{"formula": "cubic NiScP", "sg": "F-43m", "xc": "r2SCAN+rVV10", "min. optical phonon freq. [cm^-1]": 253, "maximum phonon frequency ω_max at Γ (with NAC) [cm^-1]": 331}
{"formula": "BiTeCl", "sg": "Pnma", "xc": "r2SCAN+rVV10", "min. optical phonon freq. [cm^-1]": 28, "maximum phonon frequency ω_max at Γ (with NAC) [cm^-1]": 193}
{"formula": "rhombohedral Bi2SnPo2Te2", "sg": "R-3m", "xc": "r2SCAN+rVV10", "min. optical phonon freq. [cm^-1]": 29, "maximum phonon frequency ω_max at Γ (with NAC) [cm^-1]": 133}
{"formula": "monoclinic MoAlO4", "sg": "C2/m", "xc": "r2SCAN+D4", "min. optical phonon freq. [cm^-1]": 136, "maximum phonon frequency ω_max at Γ (with NAC) [cm^-1]": 901, "combined spectral width of the hyperbolic regions [cm^-1]": 661}
{"formula": "orthorhombic CsSrBr3 (cesium strontium bromide)", "sg": "Pnma", "xc": "r2SCAN+rVV10", "min. optical phonon freq. [cm^-1]": 27, "highest phonon frequency [cm^-1]": 194}
{"formula": "TlPdPS4", "sg": "I4/mcm", "xc": "r2SCAN+rVV10", "min. optical phonon freq. [cm^-1]": -15, "maximum phonon frequency ω_max at Γ (with NAC) [cm^-1]": 586}
{"formula": "Tl2P2S6", "sg": "Immm", "xc": "r2SCAN+rVV10", "min. optical phonon freq. [cm^-1]": 26, "maximum phonon frequency ω_max at Γ (with NAC) [cm^-1]": 669, "vibrational frequency of thallium moving in phase with its own copies [cm^-1]": 39}
{"formula": "orthorhombic LaSrLiSe3", "sg": "Imm2", "xc": "r2SCAN+rVV10", "min. optical phonon freq. [cm^-1]": -32, "maximum phonon frequency ω_max at Γ (with NAC) [cm^-1]": 240}
{"formula": "tetragonal ZnCs2F4", "sg": "I4/mmm", "xc": "r2SCAN+rVV10", "min. optical phonon freq. [cm^-1]": 66, "maximum phonon frequency ω_max at Γ (with NAC) [cm^-1]": 444, "combined spectral width of the hyperbolic regions [cm^-1]": 202, "lowest IR-active phonon frequency [cm^-1]": 110}
{"formula": "KAcSn2O6", "sg": "R32", "xc": "DFT (r2SCAN)", "min. optical phonon freq. [cm^-1]": -70}
{"formula": "monoclinic Te3O8", "sg": "C2", "xc": "r2SCAN+rVV10", "min. optical phonon freq. [cm^-1]": 127, "maximum phonon frequency ω_max at Γ (with NAC) [cm^-1]": 842, "combined spectral width of the hyperbolic regions [cm^-1]": 407}
{"formula": "cubic K4GeSe4", "sg": "P-43n", "xc": "r2SCAN+rVV10", "min. optical phonon freq. [cm^-1]": 30, "maximum phonon frequency ω_max at Γ (with NAC) [cm^-1]": 292, "vibrational frequency of potassium moving in phase with its own copies [cm^-1]": 114}
{"formula": "Be(N3)Cl", "sg": "Pnna", "xc": "r2SCAN+rVV10", "min. optical phonon freq. [cm^-1]": 17, "maximum phonon frequency ω_max at Γ (with NAC) [cm^-1]": 2382, "combined spectral width of the hyperbolic regions [cm^-1]": 430, "lowest IR-active phonon frequency [cm^-1]": 362}
{"formula": "monoclinic Sc2AuGeTe5", "sg": "P2/m", "xc": "r2SCAN+rVV10", "min. optical phonon freq. [cm^-1]": 15, "maximum phonon frequency ω_max at Γ (with NAC) [cm^-1]": 254}
{"formula": "orthorhombic BeBrCl", "sg": "Cmmm", "xc": "r2SCAN+rVV10", "min. optical phonon freq. [cm^-1]": -20, "maximum phonon frequency ω_max at Γ (with NAC) [cm^-1]": 623}
{"formula": "triclinic Lu2AsO4N3", "sg": "P-1", "xc": "r2SCAN+rVV10", "min. optical phonon freq. [cm^-1]": 57, "maximum phonon frequency ω_max at Γ (with NAC) [cm^-1]": 2293, "combined spectral width of the hyperbolic regions [cm^-1]": 543, "lowest IR-active phonon frequency [cm^-1]": 81}
{"formula": "monoclinic Sn2PtPdSe2", "sg": "P21", "xc": "r2SCAN+rVV10", "min. optical phonon freq. [cm^-1]": 79, "maximum phonon frequency ω_max at Γ (with NAC) [cm^-1]": 221}
{"formula": "NaGaSeS", "sg": "Ima2", "xc": "r2SCAN+rVV10", "min. optical phonon freq. [cm^-1]": 44, "maximum phonon frequency ω_max at Γ (with NAC) [cm^-1]": 377, "vibrational frequency of sodium moving in phase with its own copies [cm^-1]": 123}
{"formula": "rhombohedral AlScSe3", "sg": "R3m", "xc": "r2SCAN+rVV10", "min. optical phonon freq. [cm^-1]": 50, "maximum phonon frequency ω_max at Γ (with NAC) [cm^-1]": 460, "combined spectral width of the hyperbolic regions [cm^-1]": 97, "lowest IR-active phonon frequency [cm^-1]": 122}
{"formula": "ScI3Cl2", "sg": "C2/c", "xc": "r2SCAN+rVV10", "min. optical phonon freq. [cm^-1]": 32, "maximum phonon frequency ω_max at Γ (with NAC) [cm^-1]": 348}
{"formula": "Ba2SeCl2", "sg": "P-4m2", "xc": "r2SCAN+rVV10", "min. optical phonon freq. [cm^-1]": 32, "highest phonon frequency [cm^-1]": 213}
{"formula": "orthorhombic ZrPbS3", "sg": "Pnma", "xc": "r2SCAN+rVV10", "min. optical phonon freq. [cm^-1]": 28, "maximum phonon frequency ω_max at Γ (with NAC) [cm^-1]": 346}
{"formula": "brannerite-type zinc metavanadate", "xc": "r2SCAN+rVV10", "min. optical phonon freq. [cm^-1]": 78, "maximum phonon frequency ω_max at Γ (with NAC) [cm^-1]": 976}
{"formula": "tetragonal PdRbPS4", "sg": "I4/mcm", "xc": "r2SCAN+rVV10", "min. optical phonon freq. [cm^-1]": 13, "maximum phonon frequency ω_max at Γ (with NAC) [cm^-1]": 608}
{"formula": "tetragonal BaTlI3", "sg": "P4/nmm", "xc": "r2SCAN+rVV10", "min. optical phonon freq. [cm^-1]": 24, "highest phonon frequency [cm^-1]": 116}
{"formula": "HfS2", "sg": "Pnma", "xc": "r2SCAN+rVV10", "min. optical phonon freq. [cm^-1]": 38, "maximum phonon frequency ω_max at Γ (with NAC) [cm^-1]": 408}
{"formula": "NaAlSeS", "sg": "Ima2", "xc": "r2SCAN+rVV10", "min. optical phonon freq. [cm^-1]": 41, "maximum phonon frequency ω_max at Γ (with NAC) [cm^-1]": 486, "vibrational frequency of sodium moving in phase with its own copies [cm^-1]": 123}
{"formula": "rock-salt PbSe", "sg": "Fm-3m", "xc": "r2SCAN+rVV10", "min. optical phonon freq. [cm^-1]": 44, "maximum phonon frequency ω_max at Γ (with NAC) [cm^-1]": 148}
{"formula": "tetragonal K7Cs2O3I3", "sg": "P4/mmm", "xc": "r2SCAN+rVV10", "min. optical phonon freq. [cm^-1]": 24, "maximum phonon frequency ω_max at Γ (with NAC) [cm^-1]": 323, "vibrational frequency of potassium moving in phase with its own copies [cm^-1]": 112}
{"formula": "LiCa3SiCl3", "sg": "Pm-3m", "xc": "r2SCAN+rVV10", "min. optical phonon freq. [cm^-1]": -143}
{"formula": "rhombohedral Ba5Se3Cl4", "sg": "R-3m", "xc": "r2SCAN+rVV10", "min. optical phonon freq. [cm^-1]": 34, "highest phonon frequency [cm^-1]": 205}
{"formula": "orthorhombic PdRb2Te2", "sg": "Immm", "xc": "r2SCAN+rVV10", "min. optical phonon freq. [cm^-1]": 43, "maximum phonon frequency ω_max at Γ (with NAC) [cm^-1]": 202}